Simulation summary

trigonal TaWMoP$_3$ (P3m1) (uniaxial strain ∥ [0001]: +1.5%) was studied in LDA, where its mean transverse normal strain equals -0.542 %.

trigonal TiSi$_5$C$_6$ (P3m1) (uniaxial strain ∥ [11$\bar{2}$0]: +1%) was studied in PBEsol, where its mean transverse normal strain equals -0.185 %.

Within PBE, tetragonal Ti$_2$HgC$_2$ (P4mm) (uniaxial strain ∥ [110]: +0.75%) is found to have a mean transverse normal strain of -0.160 %.

trigonal B$_3$As$_2$Sb (P3m1) (uniaxial strain ∥ [0001]: -0.8%) was studied in PBEsol, where its mean transverse normal strain equals 0.103 %.

Within PBEsol, trigonal WTiAl$_{10}$ (P312) (uniaxial strain ∥ [0001]: -1%) is found to have a mean transverse normal strain of 0.238 %.

Within r2SCAN, In6SbAs5 (P3m1) (-1% uniaxial strain along [0001]) is found to have a mean transverse normal strain of 0.233 %.

Within PBE, hexagonal NbMoCo$_6$ (P$\bar{6}$m2) (uniaxial strain ∥ [0001]: -2.25%) is found to have a mean transverse normal strain of 0.556 %.

Within r2SCAN, Zn2SSe (P3m1) (+3% uniaxial strain along [11-20]) is found to have a mean transverse normal strain of -0.891 %.

Within PBE, trigonal La$_3$YO$_6$ (P3m1) (uniaxial strain ∥ [1$\bar{1}$00]: -3%) is found to have a mean transverse normal strain of 1.567 %.

trigonal ZrPt$_2$Se$_6$ (P$\bar{3}$m1) (uniaxial strain ∥ [1$\bar{1}$00]: -1%) was studied in PBE+D3(BJ), where its mean transverse normal strain equals 0.322 %.

SnSi5C6 (P3m1) (-1.5% uniaxial strain along [11-20]) was studied in LDA, where its mean transverse normal strain equals 0.237 %.

Within PBE, trigonal GaAlP$_2$ (P3m1) (uniaxial strain ∥ [11$\bar{2}$0]: -0.75%) is found to have a mean transverse normal strain of 0.169 %.

Sr2HfNbO6 (P4/mmm, no. 123) (ε_[001] = +2.25%, uniaxial) was studied in PBE, where its mean transverse normal strain equals -0.422 %.

Within PBEsol, rhombohedral NiCu$_2$Al (R$\bar{3}$m) (uniaxial strain ∥ [0001]: +1.5%) is found to have a mean transverse normal strain of -0.387 %.

Within PBEsol, 10H-SiC (P3m1) (uniaxial strain ∥ [0001]: +1%) is found to have a mean transverse normal strain of -0.091 %.

Within PBE, rhombohedral Ga$_5$P$_3$As$_2$ (R3m) (uniaxial strain ∥ [1$\bar{1}$00]: -4.5%) is found to have a mean transverse normal strain of 1.064 %.

rhombohedral TiSn$_3$S$_8$ (R$\bar{3}$m) (uniaxial strain ∥ [1$\bar{1}$00]: -1%) was studied in r2SCAN, where its mean transverse normal strain equals 0.244 %.

Within PBEsol, rhombohedral Hf$_2$CoNiSi$_2$ (R3m) (uniaxial strain ∥ [0001]: +0.5%) is found to have a mean transverse normal strain of -0.202 %.

Within PBE, tetragonal Hf$_4$CN$_2$ (I$\bar{4}$m2) (uniaxial strain ∥ [110]: -1.5%) is found to have a mean transverse normal strain of 0.462 %.

NiAs-type MoN (P6$_3$/mmc) (uniaxial strain ∥ [0001]: +1.2%) was studied in PBE, where its mean transverse normal strain equals -0.342 %.

Within LDA, rhombohedral MgHgS$_2$ (R3m) (uniaxial strain ∥ [11$\bar{2}$0]: -1.6%) is found to have a mean transverse normal strain of 0.603 %.

trigonal InGaAlP$_3$ (P3m1) (uniaxial strain ∥ [1$\bar{1}$00]: -2.25%) was studied in PBE, where its mean transverse normal strain equals 0.565 %.

tetragonal CuO (P4$_2$/mmc) (uniaxial strain ∥ [001]: +1.2%) was studied in PBE, where its mean transverse normal strain equals -0.520 %.

trigonal TiSn$_3$S$_4$Se$_4$ (P3m1) (uniaxial strain ∥ [0001]: -1%) was studied in PBE+D3(BJ), where its mean transverse normal strain equals 0.099 %.

Within PBE, rhombohedral InGaCuO$_4$ (R3m) (uniaxial strain ∥ [11$\bar{2}$0]: -0.75%) is found to have a mean transverse normal strain of 0.295 %.

rhombohedral Pb$_7$S$_4$Se$_3$ (R$\bar{3}$m) (uniaxial strain ∥ [0001]: +0.75%) was studied in PBE, where its mean transverse normal strain equals -0.247 %.

tetragonal SrNi$_2$Ge$_2$ (I4/mmm) (uniaxial strain ∥ [001]: +1%) was studied in PBE, where its mean transverse normal strain equals -0.267 %.

trigonal GeSn$_5$ (P3m1) (uniaxial strain ∥ [0001]: -4.5%) was studied in PBEsol, where its mean transverse normal strain equals 1.225 %.

Within PBE+D3(BJ), trigonal ZrSn$_3$Se$_8$ (P$\bar{3}$m1) (uniaxial strain ∥ [1$\bar{1}$00]: -1.5%) is found to have a mean transverse normal strain of 0.506 %.

Within LDA, trigonal Sc$_2$VN$_3$ (P$\bar{3}$m1) (uniaxial strain ∥ [11$\bar{2}$0]: +2.4%) is found to have a mean transverse normal strain of -0.506 %.

trigonal GaAl$_2$Sb$_3$ (P3m1) (uniaxial strain ∥ [0001]: +1.2%) was studied in PBE, where its mean transverse normal strain equals -0.224 %.

Within LDA, rhombohedral AlInN$_2$ (R$\bar{3}$m) (uniaxial strain ∥ [0001]: +0.75%) is found to have a mean transverse normal strain of -0.128 %.